When IrAlO4 in P2_1/c, No. 14 is calculated with r2SCAN, the mean distance from Al to its 6 nearest neighbours is 1.896 Å.
When Ag3Sc2AlO6 in C2/m, No. 12 is calculated with r2SCAN, the mean distance from Al to its 6 nearest neighbours is 1.932 Å and the mean distance from Sc to its 6 nearest neighbours is 2.116 Å.
We ran PBEsol on Li3Al2GaS6 in Cm, No. 8 and found that its mean distance from Al to its 6 nearest neighbours is 2.428 Å and its mean distance from Ga to its 6 nearest neighbours is 2.474 Å.
When AlGaBi2O8 in Immm, No. 71 is calculated with r2SCAN, the mean distance from Al to its 6 nearest neighbours is 1.940 Å.
When Ir2AlInO8 in P-1 is calculated with r2SCAN, the mean distance from Al to its 6 nearest neighbours is 1.924 Å.
When ScAl5As5Se in P1, No. 1 is calculated with PBEsol, the mean distance from Al to its 6 nearest neighbours is 2.637 Å.
We ran HSE06 on Mg2GaAlIn2O8 in Cm, No. 8 and found that its mean distance from Al to its 6 nearest neighbours is 1.981 Å and its mean distance from In to its 6 nearest neighbours is 2.145 Å.